Formula & Space group & Method & Zero-point lattice expansion ΔV/V [% of volume] & Average atomic volume at 300 K [Å³ per atom] & Density ρ at T = 300 K [g/cm³] & Static bulk modulus B0 [GPa] & K(T = 0 K) [GPa] & K(T = 300 K) [GPa] & experiment \\
\hline
CrB-type ScSi & - & r2SCAN & 0.59 & 18.28 & 3.32 & 106 & 104 & 102 & density 3.36 g/cm³ (CrB type) \\
WTi & #227 & r2SCAN & 0.18 & 16.20 & 11.88 & 193 & 192 & 190 & - \\